r2SCAN with semicore states run on amorphous In-Zn oxide (In:Zn = 5:1), In atom (bonded to 6 O at 2.14 to 2.28 Å), defect-free, quenched sample 5 (remark: such values missed their lab check, which had only other elements; a learned potential made the glass) finished: quadrupole coupling C_Q of ¹¹⁵In = 140 MHz
r²SCAN run on a-InGaO (In:Ga = 2:1), In atom (bonded to 6 O; 3.91 Å from the defect) at interstitial H (charge +1; as a hydroxyl; nearest metals Ga at 2.3 Å, In at 2.4 Å, Ga at 2.6 Å, In at 3.0 Å and In at 3.4 Å) (remark: such values missed their lab check, which had only other elements; a learned potential made the glass; the sign means little, as η is near 1) finished: quadrupole coupling C_Q of ¹¹⁵In = -146 MHz, field-gradient asymmetry η = 0.99